We ran DFT-HSE06 on the point defect Li<sub>Zr</sub> in ordered Hf<sub>0.5</sub>Zr<sub>0.5</sub>O<sub>2</sub> (P-1) (ordered phase of the alloy) and found that its distance from the Li atom to its nearest neighbour, O (charge -3) is 1.92 Å and its displacement of the Li atom from the lattice site (charge -3) is 0.25 Å.

When the pre-reaction complex of the gas-phase protolysis InCl<sub>2</sub>I + HI → InClI<sub>2</sub> + HCl (multiplicity = 1) is calculated with ωB97X-D3(BJ), the In-Cl distance (bond that the reaction breaks) is 2.32 Å, the In-Cl Mayer bond order (bond that the reaction breaks) is 0.97, the H-I distance (bond that the reaction breaks) is 1.61 Å, the H-I Mayer bond order (bond that the reaction breaks) is 0.96, the In-I distance (bond that the reaction forms) is 2.96 Å and the In-I Mayer bond order (bond that the reaction forms) is 0.37.

When an O atom (bonded to 2 In, 1 Ga and 1 Zn; 3.93 Å from the defect) at an O vacancy (charge +2; the missing O was bonded to 2 In and 1 Zn; nearest metals In at 2.3 Å, Zn at 2.6 Å, Zn at 2.8 Å, In at 2.9 Å and Zn at 3.2 Å) in non-crystalline In–Ga–Zn oxide with [In]:[Ga]:[Zn] = 2:1:2 is calculated with LAK on r²SCAN geometries (remark: such values missed their lab check; a learned potential made the glass), the quadrupole coupling C_Q of ¹⁷O is -1.55 MHz.

We ran PBEsol (partly with r²SCAN force constants) + T-matrix and Boltzmann transport on the point defect Mo<sub>Al</sub> in w-AlN (charge state -1, 4 unpaired electrons, free-carrier scattering neglected, defect concentration 1 × 10²⁰ cm⁻³, directionally averaged) (remark: the same calculation in r2SCAN missed its lab check on dopants that give free carriers; the defect's scattering is probably a little low; leaves out scattering by the defect's spin or reorientation; rough, as an atom is too loosely held to be harmonic; rough, as its distortion may be an artifact of one k-point) and found that its lattice thermal conductivity at 200 K is 116 W/(m K), its lattice thermal conductivity at 400 K is 81.0 W/(m K) and its lattice thermal conductivity at 600 K is 61.8 W/(m K).

When the reaction O-Sb(OEt)2* + H2O → O-Sb(OH)(OEt)* + EtOH (co-reactant's ligand exchange; following O-H* + Sb(OEt)3 → O-Sb(OEt)2* + EtOH; the grafted Sb is bonded to one O of the surface) on α-cristobalite SiO<sub>2</sub>(101) with 4.9 single Si-OH groups per nm² (periodic surface cell, 1.63 nm²) is calculated with transition-state theory on ωB97M-V//r²SCAN+rVV10 with a CCSD(T) cluster correction (remark: r2SCAN+rVV10 missed its lab check on barriers), the log10 of the rate of crossing the barrier in s⁻¹ (from the gas at 1 Torr, per free site, 100 °C) is -2.6, the log10 of the rate of crossing the barrier in s⁻¹ (from the gas at 1 Torr, per free site, 200 °C) is -1.7, the log10 of the rate of crossing the barrier in s⁻¹ (from the gas at 1 Torr, per free site, 300 °C) is -1.1, the log10 of the rate of crossing the barrier in s⁻¹ (from the gas at 1 Torr, per free site, 400 °C) is -0.6, the log10 of the rate constant of crossing the barrier in s⁻¹ (from the adsorbed state, 100 °C) is -0.3 and the log10 of the rate constant of crossing the barrier in s⁻¹ (from the adsorbed state, 200 °C) is 2.5.

We ran r²SCAN+rVV10 on the reaction Si-C + CH3OH → Si-OCH3 + H-C of one molecule with one Si-C bond in organosilicate glass (SiCOH) with CH2 as a quarter of its bridges (modelled as Si32C16O48H32) (at one 1.86 Å bond picked for a low transition state, with the attacked Si bonded to 3 O and 1 C, and the leaving C to 2 H and 2 Si at angles of 110°, 110° and 112° to the bond, at the transition state) (remark: the glass is a bond-switching model) and found that its Bader charge of the attacked Si is 3.18 e, its Bader charge of the leaving C is -1.32 e, its Bader charge of the molecule's O is -1.33 e and its Bader charge of the transferred H is 0.54 e.

When H-capped Ge(110) (H:Ge = 1:1 in the top layer) carrying 8.8 adsorbed O per nm² (1.36 nm^2 surface supercell) is calculated with r²SCAN+rVV10 (remark: from a provisional projection), the mean O-Ge ICOHP (added O bonded to 1 Ge and 1 H) is -7.00 eV, the mean O-Ge bond order ICOBI (added O bonded to 1 Ge and 1 H) is 0.80, the mean O-H ICOHP (added O bonded to 1 Ge and 1 H) is -9.19 eV and the mean O-H bond order ICOBI (added O bonded to 1 Ge and 1 H) is 0.72.

We ran r²SCAN+rVV10 on the band of the rock of CH3 bonded to Si (mixed with the antisymmetric Si-C stretch of CH3 bonded to Si; the 2nd highest in wavenumber of 3 such; 2 modes per cell) at the reacting site after the step O-H* + SiMe3(NMe2) → O-SiMe3* + HNMe2 on β-Si<sub>3</sub>N<sub>4</sub>(0001) with 6.0 OH/nm² and 6.0 NH/nm² (supercell cross-section 1.5 nm²) (remark: such values missed their lab check in r2SCAN+rVV10; the product may have lower forms) and found that its harmonic wavenumber of the band's lowest mode is 760 cm-1 and its harmonic wavenumber of the band's highest mode is 768 cm-1.

When a gain peak (mostly the Si-H stretch of SiH bonded to three Si) in the infrared difference spectrum (after less before, reacting groups only, field normal to the surface, 20 cm-1 line width) of the step Si-H* + MoO2Cl2 → Si-MoO2Cl* + HCl on Si(111), with one H on each top Si atom (1.2 nm² cell) is calculated with r²SCAN+rVV10 (remark: not checked against measurements; the product may have lower forms), the infrared intensity gained (per cell, as that of one line of the same height) is 10 km/mol.

We ran DFT-HSE06 on an O atom (bonded to 2 Si at 1.69 to 1.70 Å, 1 Hf at 2.52 Å and 1 Zr at 2.79 Å; 2.8 Å from the defect's centre; 0.4 Å into the amorphous SiO2 from the interface) at an O vacancy with added Cl (charge +1; 0.1 Å into the amorphous SiO2 from the interface) in a stack of orthorhombic Hf<sub>0.5</sub>Zr<sub>0.5</sub>O<sub>2</sub>(100)/amorphous SiO<sub>2</sub> stack (remark: one small model of the interface; the alloy is an ordered stand-in) and found that its intrinsic-atomic-orbital (IAO) charge of O (ground state) is -0.90 e.

We ran rev-vdW-DF2 on the reaction SiIN(C(CH3)(NCH(CH3)2))(CH(CH3)2)* → SiN(C(CH3)(NCH(CH3)2))(CH(CH3)2)* + I* on Ni/Si-terminated NiSi(010) (axes b < a < c) (remark: not checked against measurements; the surface itself rearranges) and found that its reaction energy (each species adsorbed separately) is -0.66 eV.

When a surface O atom (bonded to H and 2 Hf; donating an H bond to S; 0.4 Å below the adsorbate-free surface's top heavy atom) beside reacted H2S (split into SH (on Hf) and H (on O)) on bare a-HfO<sub>2</sub> (surface coverage 0.84 nm⁻²) is calculated with PBEsol ΔSCF on r²SCAN+rVV10 geometries (remark: its lab check passed, but had no case like this; one small patch, and a learned potential made the glass; other products may be lower), the core-level O 1s binding energy (from the vacuum level of the adsorbate-free surface, calibrated to one measured line) is 536.99 eV and the core-level O 1s binding-energy shift (relative to the substrate's own line) is 1.22 eV.

When an In dangling bond (backed by two As and one O) near the interface of HfO2 on In-terminated InAs(001) (0.3 Å into the InAs from interface 1, the upper cation-terminated (001) face of InAs against HfO2, total charge 0, reaction: In• + H2 → In-H + H) is calculated with HISS (remark: one path at one site in one model; not checked against measurements), the reaction energy from separated reactants to separated products is 1.83 eV.

When the reaction Hf(NH)F3* → Hf(NH)F2* + F* on Hf/N-terminated HfN(100) is calculated with harmonic transition-state theory on r²SCAN+rVV10//rev-vdW-DF2 (remark: the same calculation in rev-vdW-DF2 missed its lab check on barriers), the log10 of the forward rate constant in s⁻¹ (200 °C) is -2.0, the log10 of the forward rate constant in s⁻¹ (300 °C) is 0.7, the log10 of the forward rate constant in s⁻¹ (400 °C) is 2.7 and the log10 of the backward rate constant in s⁻¹ (300 °C, per site at unit coverages) is 6.1.

We ran PW6B95-D3(BJ)//ωB97X-D3(BJ) on the gas-phase ligand exchange TaH3Cp2 + AlCl3 → TaH3CpCl + AlCpCl2 (remark: not checked against measurements) and found that its transition-state enthalpy at 298 K (relative to the separated reactants, singlet path, step 2 of 2) is 72.0 kJ/mol.

We ran CCSD(T)//ωB97X-D3(BJ) on the gas-phase dissociative electron attachment e⁻ + WO2Et2 → W(O)Et2⁻ (rearranged) + O (remark: not checked against measurements) and found that its thermochemical threshold energy at 0 K is 5.40 eV.

When vacancy-compensated Ho-doped Pca2₁ Hf<sub>0.5</sub>Zr<sub>0.5</sub>O<sub>2</sub>, Ho on 18.8% of cation sites and vacancies on 4.69% of O sites (fully relaxed, single Hf<sub>13</sub>Zr<sub>13</sub>Ho<sub>6</sub>O<sub>61</sub> SQS) is calculated with DFT-PBEsol (remark: not checked against measurements; the polar phase is strongly distorted; a more distorted form of the stress-free polar phase is lower), the mean optical permittivity is 5.09.

We ran r²SCAN with semicore states on an O atom (bonded to 4 Ga at 1.88 to 2.08 Å) in amorphous In-Ga oxide (In:Ga = 1:2) (defect-free, quenched sample 3) (remark: such values missed their lab check; a learned potential made the glass) and found that its quadrupole coupling C_Q of ¹⁷O is -2.98 MHz.

We ran binary-encounter-Bethe (BEB) theory on G0W0 levels//ωB97X-D3(BJ) on gaseous Mg(NEtMe)2 (name: bis(ethylmethylamido)magnesium) (remark: not checked against measurements) and found that its total electron-impact ionization cross section at 8 eV is 0.214 Å², its total electron-impact ionization cross section at 10 eV is 1.15 Å², its total electron-impact ionization cross section at 12 eV is 2.27 Å², its total electron-impact ionization cross section at 15 eV is 4.96 Å², its total electron-impact ionization cross section at 20 eV is 10.8 Å² and its total electron-impact ionization cross section at 30 eV is 19.1 Å².

We ran PW6B95-D3(BJ)//ωB97X-D3(BJ) on the gas-phase protolysis WO2ClF + HF → WO2F2 + HCl (remark: the same calculation in ωB97M-V missed its lab check on transition metals' reaction enthalpies) and found that its reaction enthalpy at 298 K is -0.9 kJ/mol.

We ran HSE06-D3(BJ)//r²SCAN+rVV10 on the reaction Ga* + 3 F* + CH3CN(g) → Ga vacancy + GaF3(CH3CN)(g) at a top Ga atom (originally bonded to 5 F) on GaF<sub>3</sub>(01-12) at its fivefold site (2.01 nm^2 surface supercell) (remark: not checked against measurements) and found that its overall reaction energy per atom removed is 3.03 eV.

When the V<sub>Zr</sub>–O<sub>i</sub> complex in orthorhombic ZrSi<sub>2</sub> (Cmcm) is calculated with RPBE (remark: not checked against measurements), the formation energy relative to that of O's most stable site (extreme Zr-rich limit, where a native defect costs no energy) is 3.33 eV, the formation energy relative to that of O's most stable site (extreme Si-rich limit, where a native defect costs no energy) is 0.00 eV and the formation energy relative to that of O's most stable site (chemical potentials midway between their two extremes) is 1.12 eV.

When the point defect Mn<sub>Al</sub> in tetragonal ordered Ga<sub>0.5</sub>Al<sub>0.5</sub>Sb (P-4m2) (ordered phase of the alloy) is calculated with DFT-HSE06, the distance from the Mn atom to its nearest neighbour, Sb (charge 0) is 2.68 Å, the displacement of the Mn atom from the lattice site (charge 0) is 0.01 Å, the distance from the Mn atom to its nearest neighbour, Sb (charge -1) is 2.70 Å and the displacement of the Mn atom from the lattice site (charge -1) is 0.01 Å.

We ran harmonic transition-state theory on RPBE//rev-vdW-DF2 on the reaction Ir(C2H4)2(acac)* → Ir(CH3C(O)CC(CH3)O)(C2H4)2* + H* on Ir(211) precovered with 4.4 Al per nm² (1.82 nm² cell, acac: acetylacetonate) (remark: the barrier may be far too high, as the path may not begin at the reactant's lowest pose; may be too fast, as any rise to the separated fragments isn't counted) and found that its log10 of the reaction probability per collision from the gas (300 °C) is -0.2.

We ran r²SCAN ΔSCF on r²SCAN+rVV10 geometries on a surface O atom (bonded to H and Ga, and to Ga of the adsorbate; 0.3 Å below the adsorbate-free surface's top heavy atom) beside the adsorbed product of the step O-GaMe2* + O3 → O-GaMe(OOOMe)* (earlier: GaMe3 binds at O-H and loses Me as CH4) on hydroxylated β-Ga2O3(010), with 5.8 terminal OH and 5.8 bridging OH per nm² (coverage 0.73 per nm²) (remark: its lab check passed, but had no case like this; the product may have lower forms) and found that its core-level O 1s binding energy (from the vacuum level of the adsorbate-free surface, calibrated to one measured line) is 537.80 eV, its core-level O 1s binding-energy shift (relative to the substrate's own line) is 2.06 eV, its initial-state part of the O 1s shift (relative to the substrate's own line) is 1.16 eV and its final-state (screening) part of the O 1s shift (relative to the substrate's own line) is 0.90 eV.

We ran DFT-PBEsol on the band of the torsion of CH3 bonded to N (the lower in wavenumber of 2 such; 2 modes per cell) at the reacting site after the step Ta(NMe2)5 → Ta(NMe2)4* + NMe2* on bare Ru(0001) surface (supercell cross-section 1.0 nm²) (remark: not checked against measurements; another conformer than in r2SCAN+rVV10; the product may have lower forms) and found that its infrared intensity (per cell, field normal to the surface) is 1.3 km/mol.

We ran RPBE on diffusive transport of carbon along the Σ3[1-10](111) symmetric tilt GB in copper (fcc) (remark: the same calculation in r2SCAN missed its lab check) and found that its segregation energy from its most stable site in bulk Cu (negative if bound) is -0.03 eV.

When a surface F atom (bonded to Al; accepting an H bond from O; 0.3 Å above the adsorbate-free surface's top heavy atom) beside intact adsorbed H2O2 on amorphous Al2O3 with 7.2 F per nm² (coverage 0.90 per nm²) is calculated with r²SCAN on r²SCAN+rVV10 geometries (remark: one small patch, and a learned potential made the glass; the surface is metastable, as it has a lower form; a bond of the surface opens), the Bader charge of F (ground state) is -0.85 e and the Bader charge of F (with the core hole, counting its charge) is -0.01 e.

We ran RPBE//rev-vdW-DF2 on cyclo[CH<sub>2</sub>CH<sub>2</sub>CH<sub>2</sub>CH<sub>2</sub>CH<sub>2</sub>CH<sub>2</sub>CHCH]* → cyclo[CH<sub>2</sub>CH<sub>2</sub>CH<sub>2</sub>CHCH<sub>2</sub>CH<sub>2</sub>CHCH]* + H* on Pt(111) and found that its activation barrier from the adsorbed reactant is 1.60 eV and its energy of the transition state relative to the gas-phase reactant is 1.19 eV.

When Mo(OH)<sub>2</sub>Cl<sub>2</sub> + H<sub>2</sub>O → Mo(OH)<sub>3</sub>Cl + HCl (gas-phase protonolysis) is calculated with r²SCAN-D4//ωB97X-D3(BJ) (remark: the same calculation in ωB97M-V missed its lab check on transition metals' reaction enthalpies), the reaction enthalpy at 298 K is 28.0 kJ/mol.

We ran B3LYP-D4/C-PCM on the third intermediate in the aqueous cleavage of the Si-O bond of Si(NH2)(OH)2-OSiH3 (a cluster model of silicon oxynitride) by H2F3⁻ (3 further explicit waters, etchant at 1 mol/L, associative path; at this point: adduct) and found that its Si-O distance (bond to the leaving group) is 1.896 Å.

We ran RPBE//rev-vdW-DF2 on the transfer of one hydrogen atom from Si<sub>3</sub>H<sub>8</sub>* to the surface, leaving SiH<sub>3</sub>SiH<sub>2</sub>SiH<sub>2</sub>*, on Co/Si-terminated CoSi(100) with Si preadsorbed at an areal density of 13.7 nm⁻² (cell cross-section 1.17 nm^2) (remark: it binds differently on the clean surface; the clean surface's value is doubtful) and found that its energy of the transition state less that on the clean surface, both relative to the gas is 3.06 eV.